DFT results

Task: estimate the HSE06+D3(BJ) result for substitutional phosphorus on the sulfur site (P_{S}) (next to 3 Hf) in HfS₂Se₂Ta (No. 156) (sublattice concentration 1/8) (remark: doubtful: it includes the strain energy of another functional's geometry).
Answer: substitutional energy 2.46 eV